{"compound": "ScSi2", "space_group": "Cmcm", "method": "LDA (VWN)", "near-Fermi-level density of states (DOS, window half-width ≈ 0.2 eV) [states/eV per atom]": 0.398}
{"compound": "V₃NiN", "space_group": "Pm3̄m, no. 221", "system": "same cell size and shape as V₃PtN", "method": "BEEF-vdW", "near-Fermi-level density of states (DOS, window half-width ≈ 0.2 eV) [states/eV per atom]": 1.073, "VRH shear modulus G [GPa]": 79.07, "isotropic Young's modulus in the Voigt–Reuss–Hill (VRH) scheme [GPa]": 207.4, "elastic stiffness constant C11 [GPa]": 325.2, "elastic stiffness constant C12 [GPa]": 112.6, "elastic stiffness constant C44 [GPa]": 64.76}
{"compound": "SnTaMoS₆", "space_group": "P3m1, no. 156", "method": "r2SCAN+rVV10", "mean atomic volume [Å3/atom]": 20.1}
{"compound": "Fe₂Ni₉Ge", "space_group": "P4/mmm, no. 123", "method": "DFT-PBEsol", "polycrystalline transverse sound velocity [km/s]": 3.302, "Debye temperature ΘD from the average sound velocity [K]": 497.9}
{"compound": "PtCuF₄", "space_group": "Immm, no. 71", "method": "DFT-r2SCAN", "distance from Pt to its farthest first-shell neighbor [Å]": 1.988}
{"compound": "perovskite CdTiO₃", "space_group": "Pnma, no. 62", "system": "[001] axis strained uniaxially by +0.8%", "method": "evGW0@r2SCAN", "strong-absorption edge at α = 10 × 10⁴ cm⁻¹ [eV]": 4.208, "reflectance (589 nm) [%]": 17.07, "real refractive index (589 nm)": 2.408, "extinction coefficient at 589 nm": 0.000, "real refractive index (193 nm)": 1.655, "extinction coefficient at 193 nm": 1.343}
{"compound": "Cs2KSnOF5", "space_group": "I4mm", "system": "-2.4% uniaxial strain along [110]", "method": "DFT-PBEsol", "energy difference ΔE with respect to the unstrained lattice [meV per atom]": 2.507, "uniaxial stress (+ tensile, − compressive) [GPa]": -1.733}
{"compound": "YC₂", "space_group": "C2/m, no. 12", "method": "DFT-r2SCAN", "near-Fermi-level density of states (DOS, window half-width ≈ 0.2 eV) [states/eV per atom]": 0.098, "VRH shear modulus G [GPa]": 58.68, "isotropic Young's modulus in the Voigt–Reuss–Hill (VRH) scheme [GPa]": 151.4, "isotropic Poisson ratio (VRH)": 0.291, "longitudinal sound speed in the polycrystalline material [km/s]": 6.480, "polycrystalline transverse sound velocity [km/s]": 3.521}
{"compound": "LaTa2Si2", "space_group": "I4/mmm", "method": "DFT-HSE06", "calculated energy gap [eV]": 0.00}
{"compound": "Zr₂WTi₂C₅", "space_group": "R3̄m, no. 166", "system": "R3̄m-type order, 25% pairs of dissimilar atoms", "method": "DFT-PBEsol", "compression modulus [GPa]": 274}
{"compound": "GeI₃", "space_group": "R3̄, no. 148", "system": "ε_biax = +1.5% in the (101̄0) plane", "method": "rev-vdW-DF2", "energy difference ΔE with respect to the unstrained lattice [meV per atom]": 0.915, "average of the two in-plane principal stresses (tension taken as positive) [GPa]": 0.233}
{"compound": "Ti₂Al", "space_group": "Cmcm, no. 63", "method": "DFT-r2SCAN", "formation energy from the elements [eV atom⁻¹]": -0.33}